Simulation summary

r²SCAN+rVV10 predicts that CuTa4S8 [P-1] has a N(EF) of 0.41 per eV per atom.

r²SCAN predicts that CrCoPt2 [P4/mmm] has a N(EF) of 0.59 per eV per atom.